TiTa (space group Pmmn)
functional: GGA-PBEsol
density of states within about 0.2 eV of the Fermi energy: 1.413 states/eV per atom
G$_{H}$: 42.47 GPa
polycrystalline Young's modulus (Hill): 116.8 GPa
ν (Hill average): 0.375
isotropic aggregate V$_{P}$: 4.369 km s⁻¹
polycrystalline shear wave velocity: 1.955 km s⁻¹

tetragonal BeMn$_{3}$Te$_{4}$ (space group P$\bar{4}$m2, no. 115)
functional: EV93
remark: not the ground state
max. atomic spin moment m$_{s}$: 4.378 Bohr magnetons

trigonal Mg$_{2}$BeCd$_{3}$Se$_{6}$ (space group P3m1, no. 156)
functional: GGA-PBEsol
remark: doubtful
direction-averaged optical dielectric constant: 6.443
mean long-wavelength refractive index: 2.538

BaNiO3-type BaTiSe$_{3}$, -1% uniaxial strain along [0001]
functional: PET-OMAD-S (machine-learned potential)
V/N: 25 Å³/atom